Simulation summary

- α-Al2O3 (R-3c), Ca on Al's site next to a vacancy of O, charge +2, spin 1/2, about C1 symmetry, nucleus: Ca with 8 O at 2.10 to 2.79 Å, part of the defect, 2.78 Å from the atom with the most spin: hybrid DFT (HSE06) eQV_zz/h for ⁴³Ca -7.18 MHz, η 0.46, integrated spin magnetization in the atom's Voronoi volume 0.000 electrons, atomic s spin population ρs (PAW sphere) -0.001 electrons, Nd↑ − Nd↓ in the atom's PAW sphere -0.001 electrons